Compound & System & Functional & Remark & Formation energy relative to Ir(s), HF(g) and H$_{2}$(g) [eV] & ΔE$_{ads}$ relative to the clean surface (positive = weaker adsorption) [eV] \\
\hline
IrF on O-precovered Ir(211) (11.0 O/nm²) & supercell area of 1.09 nm² & r2SCAN+rVV10//rev-vdW-DF2 & the same calculation in rev-vdW-DF2 missed its lab check on clean surfaces; the layer rearranges into a higher form than its reference, and a lower one may exist; the search may have missed a lower arrangement of the layer & 1.75 & 2.10 \\